Computed values

RPBE predicts that ScZr4N5 [Immm] has a RPBE-calculated oxygen adsorption energy ΔE_O* of -0.902 eV.
r²SCAN+rVV10 predicts that AgGa2Li [I-4m2] has a cell volume per atom of 15.8 Å3/atom.
r2SCAN predicts that Na15AgPt8H16F64 [C2] has a ρ of 4.51 g/cm^3, an energy relative to the most stable decomposition products of 0 meV/atom and an E_coh of 3.60 eV atom⁻¹.
r2SCAN gives wurtz-stannite Ag2CdS4Si a ρ of 4.53 g/cm^3, an energy relative to the most stable decomposition products of -13 meV/atom and an E_coh of 3.48 eV atom⁻¹.